## HCOOH* dissociation into CHOH* + O* on the Ru(10-15) surface at an acac coverage of 1.8 nm⁻², 1.69 nm² cell, acac: acetylacetonate
optB88-vdW//rev-vdW-DF2 results
remark: the same calculation in rev-vdW-DF2 missed its lab check on clean surfaces' barriers; the barrier may be far too high, as the path may not begin at the reactant's lowest pose; the barrier may be too low, as DFT didn't follow the whole path; any barrier to entering the layer is left out
Ea,app (from the gas-phase reactant): -0.66 eV

## loss of one H atom from adsorbed CH3CHCH2 to the Ir(211) surface, leaving CH2CHCH2* and H*, at a CO precoverage of 7.3 per nm², surface cell area 1.09 nm²
RPBE//rev-vdW-DF2 results
remark: the layer has a lower arrangement that the search missed; the barrier may be too high, as the path starts above the reactants' lowest state; the layer rearranges into a higher form than its reference, and a lower one may exist; any barrier to entering the layer is left out
Ea,app (from the gas-phase reactant): 0.52 eV